{"compound": "amorphous Si3N4 with 4.3 NH2 and 4.3 NH per nm²", "system": "reaction [C5H7O2]* + HfCpCl3 → Cl* + [C5H7O2]Hf(C5H5)Cl2 (HfCpCl3 = trichloro(cyclopentadienyl)hafnium) at a full inhibitor layer of acetylacetone (enol) (bound by Hacac + NH2* → C5H7O2* + NH3; 3.4 per nm²), less one molecule per cell,, 1.16 nm² cell, gas at 10 Pa", "method": "transition-state theory on r2SCAN+rVV10", "remark": "not checked against measurements; its edge-sharing tetrahedra may be unusually reactive; one patch of a glass that a learned potential made; the slab has a lower form; with estimated vibrations", "base-10 logarithm of the per-site net rate in s⁻¹ at 150 °C, assuming no competing reactions": -19.8, "base-10 logarithm of the per-site net rate in s⁻¹ at 250 °C, assuming no competing reactions": -16.8, "base-10 logarithm of the per-site net rate in s⁻¹ at 350 °C, assuming no competing reactions": -14.7}
{"compound": "SiBrI2 adsorbed on Si/Ti-terminated C54-TiSi2(131) (axes a < b < c)", "method": "rev-vdW-DF2", "remark": "some starts fell apart, so it may be short-lived", "q_Bader(ads) [e]": -0.75, "ΔΦ upon adsorption (1 adsorbate per 1.11 nm²) [eV]": 0.43, "highest adsorbate normal-mode frequency (harmonic approximation) [1/cm]": 386}
{"compound": "a-HfO2 with a surface OH coverage of 6.7 per nm²", "system": "reaction [C2H5O]* + Hf(NMe2)4 → NMe2* + [C2H5O]Hf(NMe2)3 (Hf(NMe2)4 = tetrakis(dimethylamido)hafnium) at a full inhibitor layer of ethanol (bound by EtOH + OH* → C2H5O* + H2O; 5.9 per nm²), at a gas pressure of 10 Pa, in a 1.19 nm² simulation cell", "method": "transition-state theory on HSE06-D3(BJ)//r2SCAN+rVV10", "remark": "not checked against measurements; from a constrained structure, not a true saddle; one patch of a glass that a learned potential made; with estimated vibrations", "base-10 logarithm of the per-site net rate in s⁻¹ at 150 °C, assuming no competing reactions": -30.8, "base-10 logarithm of the per-site net rate in s⁻¹ at 250 °C, assuming no competing reactions": -26.4, "base-10 logarithm of the per-site net rate in s⁻¹ at 350 °C, assuming no competing reactions": -23.4}
{"compound": "gas-phase dissociation SiPhCl3 → SiCl3 + Ph", "method": "ωB97M-V//ωB97X-D3(BJ)", "remark": "not checked against measurements", "dissociation energy at 0 K [eV]": 4.45}
{"compound": "β-Ga2O3", "space_group": "C2/m, #12", "system": "oxygen divacancy, at O sites with 3 Ga neighbors (average 1.91 Å) and 3 Ga neighbors (average 1.87 Å), spin moment 1 μB in the +1 charge state and 0 μB in the 0 charge state, with the 0 charge state in a metastable structure", "method": "r2SCAN meta-GGA", "remark": "one charge is never the lowest (negative U); such values missed their lab check", "Franck–Condon shift d_FC in charge state +1, from the geometry of charge state 0 [eV]": 1.08, "S (q = +1, from the q = 0 geometry)": 41, "effective phonon energy ħΩ in charge state +1, along the +1/0 configuration coordinate [meV]": 21, "Franck–Condon shift d_FC in charge state 0, from the geometry of charge state +1 [eV]": 1.04, "S (q = 0, from the q = +1 geometry)": 37, "effective phonon energy ħΩ in charge state 0, along the +1/0 configuration coordinate [meV]": 22}
{"compound": "surface reaction Al(CH3)2_ads → Al(CH3)_ads + CH3_ads at the Al/Ir-terminated (110) surface of IrAl", "method": "r2SCAN+rVV10//rev-vdW-DF2", "remark": "the same calculation in rev-vdW-DF2 missed its lab check", "barrier height from the adsorbed reactant to the transition state [eV]": 0.15}
{"compound": "Co", "space_group": "P6_3/mmc, #194", "system": "cleavage fracture on a (0001) plane decorated with Se_Co substitutional defects, Se coverage 4.78 atoms nm⁻² or 1 per 4 primitive 1×1 cells, no net cell charge, cleavage through a 1.98 Å interlayer gap", "method": "DFT (PBEsol)", "remark": "not checked against measurements", "change in the work of rigid separation from the pure host value, per selenium atom [eV]": -1.78, "critical cleavage stress σ_c for rigid separation [GPa]": 27.2, "relative change in peak traction with respect to the pure crystal [%]": -25.0}
{"compound": "intermediate in the aqueous cleavage of the Hf-N bond of Hf(OH)3-NH2 (a cluster model of the oxidised surface of a nitride of Hf) by HF", "system": "3 further explicit waters, etchant at 1 mol/L, a path on which the metal first binds the new group; at this point: with the bond whole and a new group other than water on the metal", "method": "B3LYP-D4/C-PCM", "distance between the central Hf and the leaving N [Å]": 2.396, "d(Hf–F) of the new bond [Å]": 2.024, "∠(new bond, bond to LG) [degrees]": 82}